Computed values

- Sn₃Pb₂MgTe₆ (C2/m): DFT-LDA (remark: doubtful: it includes the strain energy of another functional's geometry) formation energy -0.3 eV/atom
- La₂BaSe₃ (P3̄m1): r2SCAN+SOC formation energy -2.3 eV/atom